{"compound": "Sr₃TaAs₃O", "space_group": "Pnma", "method": "r2SCAN+rVV10", "isochoric specific heat at 298 K [J/(g K)]": 0.270}